Compound  System  Method  Remark  Bader charge of Ir (ground state) [e]  Bader charge of Ir (with the core hole, counting its charge) [e]
bare Ir(111)  surface Ir atom (bonded to H and 9 Ir; level with the adsorbate-free surface's top heavy atom; one of 3 alike) beside the adsorbed product of the step OMe* → H2C=O* + H* (earlier: OMe is adsorbed alone), coverage 0.98 per nm²  r²SCAN on r²SCAN+rVV10 geometries  the product may have lower forms  -0.03  -0.18